DFT results

- 4H-silicon carbide, chromium on the carbon site, substitutional site 2a, coordination number 4 with Si ligands, mean bond length at the site 1.89 Å: r²SCAN with HSE06 band edges (remark: less sure for a partly filled d or f shell; a charge may not be stable; an unsure finite-size correction; the host's gap may be too narrow; this method missed its lab check) transition level ε(2+/3+) measured from the VBM 0.28 eV, transition level ε(2+/3+) measured down from the CBM 2.86 eV
- monoclinic hafnium oxide (P21/c, no. 14), hafnium vacancy, total magnetization (μB): 1 for q = +1, 0 for q = 0: DD-r²SCAN (remark: the same atoms are lower as another defect) transition level ε(0/+) measured from the VBM 1.23 eV, transition level ε(0/+) measured down from the CBM 5.35 eV
- β-silicon nitride, germanium on the nitrogen site, lowest-energy structure taken separately for each charge: DD-r²SCAN (remark: its two charges lie on unlike sites or axes; not checked against measurements) transition level ε(-/+) measured from the VBM 3.66 eV, dε(+1/-1)/dP, referenced to the VBM -11 meV/GPa, pressure dependence of the (+1/-1) level depth below EC, d(EC − ET)/dP 26 meV/GPa